Simulation summary

r²SCAN gives Ce7Y2Pt2Pa2O24 (Immm) a magnetic moment of 0.00 μB/atom. r2SCAN+rVV10 gives Al2InAsP2 (No. 36) a magnetic moment of 0.00 μB/atom.